Calculated properties

| Compound | Space group | System | Functional | Result |
|---|---|---|---|---|
| rhombohedral ordered CdS0.5Se0.5 | R-3m, No. 166 | - | DFT-r2SCAN | computed energy band gap 0.21 eV |
| trigonal Ir1 Ni1 Ru1 Si6 | P3m1, No. 156 | - | MACE-MPA-0 (machine-learned potential) | elastic constant C44 25.52 GPa |
| LaYTa2O8 | C2 | - | DFT-PBE | volume 13.3 A^3/atom |
| CaHI | - | sheet | PBE+SOC | computed energy band gap 3.62 eV |